Calculated properties

When an isolated H adatom on Ru(10-10) is calculated with transition-state theory on RPBE with PBEsol's prefactor (remark: the same calculation in r2SCAN+rVV10 missed its lab check on barriers; the program warned about an electronic state; the slab's magnetism may be an artefact), the single-path hopping rate in the most favorable direction at 25 °C is 1e+11 s⁻¹ and the single-path hopping rate in the most favorable direction at 100 °C is 2.7e+11 s⁻¹.
We ran transition-state theory on RPBE with r²SCAN+rVV10's prefactor on an isolated Al adatom on Ag(110) (remark: the same calculation in r2SCAN+rVV10 missed its lab check on barriers) and found that its single-path hopping rate in the most favorable direction at 25 °C is 2e+09 s⁻¹, its single-path hopping rate in the most favorable direction at 100 °C is 8.8e+09 s⁻¹, its single-path hopping rate in the most favorable direction at 250 °C is 4.8e+10 s⁻¹ and its single-path hopping rate in the most favorable direction at 400 °C is 1.2e+11 s⁻¹.
We ran transition-state theory on PBEsol with r²SCAN+rVV10's prefactor on a single Fe adatom on Os(0001) (remark: the same calculation in r2SCAN+rVV10 missed its lab check on barriers) and found that its single-path hopping rate in the most favorable direction at 25 °C is 4.3e+06 s⁻¹, its single-path hopping rate in the most favorable direction at 100 °C is 6.4e+07 s⁻¹, its single-path hopping rate in the most favorable direction at 250 °C is 1.4e+09 s⁻¹ and its single-path hopping rate in the most favorable direction at 400 °C is 7.7e+09 s⁻¹.
When an isolated Ga adatom on Al(111) is calculated with transition-state theory on PBEsol with r²SCAN+rVV10's prefactor (remark: the same calculation in r2SCAN+rVV10 missed its lab check on barriers; only a scale, as the barrier is under 3 kT), the single-path hopping rate in the most favorable direction at 25 °C is 3.2e+11 s⁻¹, the single-path hopping rate in the most favorable direction at 100 °C is 4.6e+11 s⁻¹, the single-path hopping rate in the most favorable direction at 250 °C is 6.9e+11 s⁻¹ and the single-path hopping rate in the most favorable direction at 400 °C is 8.8e+11 s⁻¹.
When an isolated In adatom on Rh(111) is calculated with transition-state theory on PBEsol (remark: the same calculation in r2SCAN+rVV10 missed its lab check on barriers), the single-path hopping rate in the most favorable direction at 25 °C is 5.4e+10 s⁻¹.
When an isolated Zr adatom on Cu(111) is calculated with transition-state theory on PBEsol with r²SCAN+rVV10's prefactor (remark: the same calculation in r2SCAN+rVV10 missed its lab check on barriers; functionals disagree on its spin; only a scale, as the barrier is under 3 kT), the single-path hopping rate in the most favorable direction at 25 °C is 3.7e+11 s⁻¹, the single-path hopping rate in the most favorable direction at 100 °C is 4.9e+11 s⁻¹, the single-path hopping rate in the most favorable direction at 250 °C is 6.7e+11 s⁻¹ and the single-path hopping rate in the most favorable direction at 400 °C is 7.9e+11 s⁻¹.
When a single Co adatom on one layer of pseudomorphic Pt on Ir(111) is calculated with transition-state theory on PBEsol with r²SCAN+rVV10's prefactor (remark: not checked against measurements; the added element's arrangement is assumed), the single-path hopping rate in the most favorable direction at 25 °C is 3.9e+09 s⁻¹, the single-path hopping rate in the most favorable direction at 100 °C is 1.2e+10 s⁻¹ and the single-path hopping rate in the most favorable direction at 250 °C is 4.2e+10 s⁻¹.
We ran transition-state theory on rev-vdW-DF2 on an isolated Pt adatom on fully H-terminated diamond(111), one H per top C atom (remark: the same calculation in r2SCAN+rVV10 missed its lab check on barriers; it has partly or wholly broken a bond of the surface; the prefactor is assumed, and may be tenfold off) and found that its single-path hopping rate in the most favorable direction at 25 °C is 1.9e-14 s⁻¹, its single-path hopping rate in the most favorable direction at 100 °C is 5.2e-09 s⁻¹, its single-path hopping rate in the most favorable direction at 250 °C is 0.0086 s⁻¹ and its single-path hopping rate in the most favorable direction at 400 °C is 26 s⁻¹.